DFT results

Within SevenNet-l3i5 (machine-learned potential), ZrNbF6 (Fm-3m) (on the lattice of TiNbF6) (remark: without LO-TO splitting) is found to have a top zone-centre optical mode of 734 cm^-1.